DFT results

Crystal & System & Method & Remark & Ga 2p chemical shift in binding energy, referenced to the average of all Ga sites in the defect-free film [eV] \\
\hline
amorphous InGaZnO$_4$ cooled from the melt at 270 K/ps & Ga atom (with a share of the trapped electrons; neighbours O at 1.84, 1.84 and 1.86 Å; nearest metal In at 2.57 Å; 3.54 Å from the defect) at interstitial H (charge -1; as a hydroxyl; nearest metals Zn at 2.6 Å, Zn at 2.7 Å, Zn at 2.8 Å, In at 2.9 Å and In at 3.3 Å) & HSE06 ΔSCF on r2SCAN geometries & not checked against measurements; a learned potential made the glass; metals trap two of the electrons, and in HSE06 such forms are almost never as stable as charge +1; includes a lasting rearrangement of the glass; without the cell's charged background, about 0.2 eV higher per unit of positive charge & -0.77 \\